Computed values

1. alpha-cristobalite silicon dioxide: non-SCC DFTB (tight binding) energy difference ΔE with respect to the Ima2 phase 0.500 meV atom⁻¹